Simulation summary

formula & system & theory & remark & lower limit of log10 of the uptake-rate ratio Cu(111)/SiO$_2$ at 250 °C & upper bound of log_10(r_Cu(111)/r_SiO$_2$), r = uptake rate, at 250 °C \\
\hline
clean Cu(111) compared with amorphous SiO$_2$ with an OH density of 4.1 nm⁻² & initial uptake of tetrakis(tert-butoxo)hafnium after the inhibitor (dimethylamino)trimethylsilane (100 Pa; a layer with a one-molecule gap in each cell wherever it stays), precursor at 10 Pa & transition-state theory on optB88-vdW//r²SCAN+rVV10 (no better than guessing on published processes) & r2SCAN+rVV10 missed its lab check on sticking probabilities; first steps on ideal surfaces, not a film's selectivity; one patch of a glass that a learned potential made; the limits are for a further step that takes 1 s or no time; the slab has a lower form; this approach missed its lab check on selectivity; uptake on SiO2 may be too high & -0.5 & 2.5 \\